Computed values

* Ca3CuAg (space group P21/m): r²SCAN+rVV10 shear modulus 14 GPa, Young's modulus 36 GPa
* AlZr4N3 (space group P63/mmc, hexagonal): r2SCAN shear modulus 123 GPa, Young's modulus 303 GPa